Computed values

Crystal, Space group, Functional, Remark, Formation energy referenced to the R3 phases of Cs2InBiI6 and Rb2InBiI6 [meV per atom]
CsRbInBiI6, R3, r²SCAN, doubtful, 2.269